First-principles data

## Li2SrTa2Se7 in I4/mmm
MACE-MPA-0 (machine-learned potential) results
remark: without LO-TO splitting
highest-frequency Γ mode without LO–TO splitting: 318 cm⁻¹

## Cd2HgZn3S6 in P3m1
MACE-MPA-0+D3(BJ) (machine-learned potential) results
remark: without LO-TO splitting
highest-frequency Γ mode without LO–TO splitting: 326 cm⁻¹